First-principles data

With HSE12+SOC, we obtain for a (010) film of PbO2 (around 15 Å in thickness) a VBM depth below vacuum of 8.85 eV. With HSE06 hybrid DFT, we obtain for the (100) surface of Cu2GeSeTe2 in No. 44 (t_film = 4.2 Å) a VBM depth below vacuum of 5.28 eV. With HSE06 hybrid DFT, we obtain for the (100) surface of Cd5S3Se2 in No. 71 (t_film = 3.9 Å) (remark: doubtful: this k-mesh is coarse for a metal) a VBM depth below vacuum of 6.09 eV. With r2SCAN meta-GGA, we obtain for the (100) surface of Sr2CuGaO3S in No. 129 (t_film = 7.7 Å) a VBM depth below vacuum of 3.37 eV.